Simulation summary

## SrCaPb (space group P6̄2m)
HSE results
calculated bandgap energy: 0.13 eV